Computed values

RbNaIrBr6 in P312, #149 by r2SCAN+rVV10 → energy of formation -0.9 eV per atom
YCo2As2 in P4/nmm, #129 by DFT-r2SCAN → energy of formation -0.7 eV per atom
Zr2Be2Al in P4/mbm, #127 by DFT-r2SCAN → energy of formation -0.4 eV per atom
BaPt3AuGa in P-6m2, #187 by DFT-r2SCAN → energy of formation -0.7 eV per atom
Ba3NiAu in C2/m, #12 by r2SCAN+rVV10 → energy of formation -0.3 eV per atom
NaB6C6N12H30I in R-3, #148 by r2SCAN+rVV10 → energy of formation -0.3 eV per atom
V4Ir2CN in P-3m1, #164 by DFT-r2SCAN → energy of formation -0.8 eV per atom
Hf3MoB4 in Pm, #6 by DFT-r2SCAN → energy of formation -0.8 eV per atom
NbRuRhGa in I-4m2, #119 by DFT-r2SCAN → energy of formation -0.6 eV per atom
ZrNiBN in P4/nmm, #129 by DFT-r2SCAN → energy of formation -1.1 eV per atom
Zr2IrCu in P21/m, #11 by DFT-r2SCAN → energy of formation -0.6 eV per atom
Ag7SnTe6 in R3, #146 by r2SCAN+rVV10 → energy of formation -0.1 eV per atom
Li2CaCdCl6 in R3, #146 by DFT-r2SCAN → energy of formation -2.0 eV per atom
Ca8RuIn2 in C2/m, #12 by DFT-r2SCAN → energy of formation -0.2 eV per atom
EuGdMg2 in P4/mmm by DFT-r2SCAN → energy of formation -0.1 eV per atom
C14H13N3O2S in P-1 by r2SCAN+rVV10 → energy of formation -0.1 eV per atom
CrCo5Ga4 in P4/mmm, #123 by DFT-r2SCAN → energy of formation -0.1 eV per atom
Ca3Ga3Al in C2/m, #12 by DFT-r2SCAN → energy of formation -0.5 eV per atom
In4Bi3 in R-3, #148 by r2SCAN+rVV10 → energy of formation 0.0 eV per atom
BaAgAuF6 in C2, #5 by DFT-r2SCAN → energy of formation -2.2 eV per atom
Sc2GeP in R-3m, #166 by DFT-r2SCAN → energy of formation -1.2 eV per atom
C14H16N14Zn in C2/m, #12 by r2SCAN+rVV10 → energy of formation 0.0 eV per atom
ordered SBr0.5Cl0.5 in P1, #1 by r2SCAN+rVV10 → energy of formation -0.1 eV per atom
Er8CoGa3 in P63mc, #186 by DFT-r2SCAN → energy of formation -0.5 eV per atom